| formula | system | functional | remark | top-contact Schottky barrier for electrons minus that of the stoichiometric contact [eV] |
|---|---|---|---|---|
| a shorted capacitor of tetragonal (P4mm) PbTiO3 (001) between Pt(001) electrodes | 17 cation planes thick, ending in PbO, fcc Pt strained to fit the film, single domain, with Ba in place of all the outermost cations at its top interface, polarized away from the top interface | r2SCAN+rVV10 | not checked against measurements; an interface reacted | 0.25 |
| a shorted capacitor of wurtzite Al0.67Sc0.33N (0001) between Pt(111) electrodes | 8 cation planes thick, ordered alloy with zigzag chains of the rarer cation, fcc Pt strained to fit the film, single domain, with 1 N added for each outermost cation at its top interface, polarized away from the top interface | RPBE on r2SCAN+rVV10 geometries | not checked against measurements; an interface reacted | 0.35 |
| Ru/o-Hf0.5Zr0.5O2/Ru stack in short circuit ((111)-oriented Pca2_1 film, (0001)-oriented metal) | 6 cation planes thick, ordered alloy, hcp Ru strained to fit the film, abrupt single-domain model, polarization counted from cubic fluorite, with W in place of all the outermost cations and 1 O added for each outermost cation at its top interface, polarized toward the top interface | r2SCAN+rVV10 | not checked against measurements; the film became distorted at an interface | -0.65 |
| short-circuited metal-ferroelectric-metal capacitor of P4mm BaTiO3(001) with SrO-terminated SrRuO3(001) as the metal | 17 cation planes thick, ending in TiO2, cubic perovskite SrRuO3 strained to fit the film, abrupt single-domain model, with Al in place of all the outermost cations at its top interface, polarized toward the top interface | r2SCAN+rVV10 | not checked against measurements; sensitive to spin | 0.95 |
| wurtzite Al0.67Sc0.33N(0001) capacitor with short-circuited Al(111) electrodes | 8 cation planes thick, ordered alloy with zigzag chains of the rarer cation, fcc Al strained to fit the film, abrupt single-domain model, with 2/3 N added for each outermost cation at its top interface, polarized toward the top interface | LDA on r2SCAN+rVV10 geometries | not checked against measurements; an electrode reconstructed; an electrode reconstructed in the reference capacitor | -0.15 |
| a shorted capacitor of polar (Pca21) Hf0.5Zr0.5O2 (001) between W(110) electrodes | 8 cation planes thick, ordered alloy, bcc W strained to fit the film, abrupt single-domain model, polarization counted from cubic fluorite, with 1/2 O removed for each outermost cation at its top interface, polarized toward the top interface | TASK on r2SCAN+rVV10 geometries | not checked against measurements | -0.95 |
| Mo/o-Hf0.5Zr0.5O2/Mo stack in short circuit ((001)-oriented Pca2_1 film, (110)-oriented metal) | 8 cation planes thick, ordered alloy, bcc Mo strained to fit the film, abrupt single-domain model, polarization counted from cubic fluorite, with 1/6 O removed for each outermost cation at its top interface, polarized toward the top interface | RPBE on r2SCAN+rVV10 geometries | not checked against measurements | 0.09 |
| orthorhombic (Pca2_1) Hf0.5Zr0.5O2(001) ferroelectric capacitor with Ti-terminated TiN(111) electrodes at zero bias | 8 cation planes thick, ordered alloy, rock-salt TiN strained to fit the film, abrupt single-domain model, polarization counted from cubic fluorite, with 1/2 O removed for each outermost cation at its top interface, polarized toward the top interface | PBEsol on r2SCAN+rVV10 geometries | not checked against measurements; the film became distorted at an interface; the reference film became distorted at an interface | 0.09 |
| short-circuited metal-ferroelectric-metal capacitor of P4mm PbTiO3(001) with SrO-terminated SrRuO3(001) as the metal | 17 cation planes thick, ending in TiO2, cubic perovskite SrRuO3 strained to fit the film, abrupt single-domain model, with Zr in place of all the outermost cations at its top interface, polarized toward the top interface | TASK on r2SCAN+rVV10 geometries | not checked against measurements; sensitive to spin; a band edge is near the Fermi level in r2SCAN+rVV10, so carriers may spill into the film; sensitive to spin in the reference capacitor; carriers spilled into the film in r2SCAN+rVV10, so barriers and fields reflect a pinned band edge, not the interface in the reference capacitor | 0.31 |
| wurtzite Al0.67Sc0.33N(0001) film sandwiched between Ti-terminated TiN(111) electrodes under short-circuit conditions | 8 cation planes thick, ordered alloy with zigzag chains of the rarer cation, rock-salt TiN strained to fit the film, abrupt single-domain model, with 1 N added for each outermost cation at its top interface, polarized away from the top interface | LDA on r2SCAN+rVV10 geometries | not checked against measurements; the electrode is strained by up to 5.6%; an electrode reconstructed | 1.23 |